HSE06 run on Al2BaGeS6 (P1, No. 1) finished: theoretical band gap = 3.9 eV
HSE06 run on As4Ba3Si2 (C2/c, No. 15) finished: theoretical band gap = 1.4 eV
r2SCAN run on MgAl10O16 (Cm) finished: theoretical band gap = 4.2 eV
r2SCAN run on AlGeMn6 (P4/mmm, No. 123) finished: theoretical band gap = 0.0 eV
r2SCAN run on CaSc4O6 (C2/m) finished: theoretical band gap = 0.0 eV
HSE06 run on LaN4PZn2 (I-42m, No. 121) finished: theoretical band gap = 3.3 eV
r2SCAN run on CaMg2Ni9 (R-3m, No. 166) finished: theoretical band gap = 0.0 eV
r2SCAN run on AlPt6Ti (Fm-3m, No. 225) finished: theoretical band gap = 0.0 eV
HSE06 run on ScInTe2 (R-3m) finished: theoretical band gap = 0.0 eV
r2SCAN run on AsKMg (P4/nmm, No. 129) finished: theoretical band gap = 1.8 eV
HSE06 run on scandium triiodide (ScI3) (R-3, No. 148) finished: theoretical band gap = 3.0 eV
HSE06 run on CsPt2S3 (R-3m, No. 166) finished: theoretical band gap = 2.2 eV
HSE06 run on Mg2Na3S6Sb (C2/m, No. 12) finished: theoretical band gap = 2.0 eV
HSE06 run on AgIn3Sb2Te2 (P-4m2, No. 115) finished: theoretical band gap = 0.4 eV
HSE06 run on AgCuI2 (I-42d, No. 122) finished: theoretical band gap = 2.4 eV
HSE06 run on BeCu2GeS4 (I-4, No. 82) finished: theoretical band gap = 2.2 eV
HSE06 run on ordered Mg0.5Zn0.5S (P-4m2, No. 115) finished: theoretical band gap = 3.9 eV
HSE06 run on CaLaMgO6Ta (Pc, No. 7) finished: theoretical band gap = 5.9 eV
r2SCAN+rVV10 run on Ca2GaSbS5 (Pnma) finished: theoretical band gap = 2.1 eV
GW (G0W0@HSE06) run on F2Hg3Se2 (I2_13, No. 199) finished: theoretical band gap = 3.5 eV
HSE06 run on AlK2NaP2 (Ibam, No. 72) finished: theoretical band gap = 2.4 eV
HSE06 run on CdCu2SSe3Sn (Cm, No. 8) finished: theoretical band gap = 0.7 eV
G0W0 with spin-orbit coupling run on Sr3Zr2O7 (Cmcm) finished: theoretical band gap = 5.7 eV
HSE06 run on corundum-type Mg4Ta2O9 (P-3c1) finished: theoretical band gap = 6.0 eV
HSE06 run on CuGa2AsS2 (I-4m2) finished: theoretical band gap = 1.2 eV
HSE06 run on GeInTe (R-3m, No. 166) finished: theoretical band gap = 0.0 eV
HSE06 run on silver hexafluoroarsenate(V) (AgAsF6) (Fm-3m, No. 225) finished: theoretical band gap = 4.1 eV
G0W0 with spin-orbit coupling run on Ruddlesden-Popper SrLa2Al2O7 (I4/mmm) finished: theoretical band gap = 5.4 eV
PBEsol run on La4O19Os6 (I23, No. 197) finished: theoretical band gap = 0.0 eV
r2SCANh run on KNa3O5W (C2/m, No. 12) finished: theoretical band gap = 5.2 eV
HSE06 run on Ga5NaO8 (Cm, No. 8) finished: theoretical band gap = 4.3 eV
r2SCAN run on Ba2CaOsO6 (Fm-3m) finished: theoretical band gap = 0.0 eV